Task: estimate the GW (G0W0 from r2SCAN) result for cubic Sr2BiTaO6 (space group Fm-3m).
Answer: calculated energy band gap 3.42 eV

Task: estimate the HSE06 hybrid DFT result for cubic MgZrRhAl (space group F-43m).
Answer: calculated energy band gap 0.96 eV

Task: estimate the PBEsol+DMFT result for NbIr3 (space group Pm-3m) (at 2 GPa).
Answer: calculated energy band gap 0.00 eV

Task: estimate the HSE06 hybrid DFT result for monoclinic Li2Zn2AsP (space group Cm) (+2.4% [100] uniaxial strain).
Answer: calculated energy band gap 1.70 eV

Q: What does HSE12 give for tetragonal Ag2BC2 (space group I4/mmm)?
A: The calculated energy band gap is 0.00 eV.

Task: estimate the evGW0@r2SCAN result for half-Heusler TiPtGe (space group F-43m) (+3% biaxial strain in the (110) plane).
Answer: calculated energy band gap 1.07 eV

Task: estimate the r2SCAN+D3(BJ) result for rhombohedral VN2S6 (space group R3) (+1.5% isotropic strain within the (0001) plane).
Answer: calculated energy band gap 0.00 eV

Task: estimate the HSE06 hybrid DFT result for orthorhombic SrGaAlTe2S2 (space group Pnc2).
Answer: calculated energy band gap 2.84 eV

Task: estimate the HSE06 hybrid DFT result for CsRbLi4Br6 (space group C2/m).
Answer: calculated energy band gap 5.43 eV

Q: What does HSE06 hybrid DFT give for tetragonal Li2BaSnO4 (space group I-42m) (constrained to the Li2BaGeO4 lattice)?
A: The calculated energy band gap is 4.41 eV.

Task: estimate the HSE06 hybrid DFT result for TiGeO4 (space group I-4m2) (-3% biaxial strain in the (001) plane).
Answer: calculated energy band gap 4.35 eV

Q: What does SG4 give for rhombohedral LaAlO3 (space group R-3c) (-4.5% biaxial strain in the (0001) plane)?
A: The calculated energy band gap is 3.23 eV.
Experimentally, unstrained LaAlO3 (perovskite, R-3c) has a band gap of 5.6 eV.

Q: What does r2SCAN+SOC give for orthorhombic WRu2Ag (space group Ama2)?
A: The calculated energy band gap is 0.00 eV.

Task: estimate the HSE06 hybrid DFT result for rhombohedral CsLuTe2 (space group R-3m).
Answer: calculated energy band gap 2.01 eV

Task: estimate the B1WC result for tetragonal MgAg2SiTe4 (space group I-42m) (-3% isotropic strain within the (100) plane).
Answer: calculated energy band gap 1.35 eV

Q: What does HSE06 hybrid DFT give for orthorhombic WAlO4 (space group Cmmm)?
A: The calculated energy band gap is 0.00 eV.

Q: What does DFT (PBEsol) give for tetragonal Cd3ZnSe4 (space group I-42m)?
A: The calculated energy band gap is 0.61 eV.

Task: estimate the HSE06+D3(BJ) result for trigonal W4S3Se5 (space group P3m1) (-2.4% isotropic strain within the (0001) plane).
Answer: calculated energy band gap 1.08 eV

Task: estimate the DFT (PBEsol) result for Mg2Zn3SSe4 (space group R3m).
Answer: calculated energy band gap 1.60 eV

Q: What does HISS give for TaCoRh2 (space group P4/mmm)?
A: The calculated energy band gap is 0.00 eV.

Task: estimate the HSE06 hybrid DFT result for tetragonal ScGaAlN3 (space group I4mm) (+0.8% [001] uniaxial strain).
Answer: calculated energy band gap 1.98 eV

Q: What does DFT (PBEsol) give for KCN (space group Pmmn) (+4.5% shear strain between [001] and [100])?
A: The calculated energy band gap is 5.05 eV.

Q: What does optB88-vdW give for monoclinic SnBrI3 (space group P2_1) (P = 1 GPa)?
A: The calculated energy band gap is 1.19 eV.

Task: estimate the HSE06 hybrid DFT result for monoclinic Cu2NiSnO4 (space group P2/m).
Answer: calculated energy band gap 2.01 eV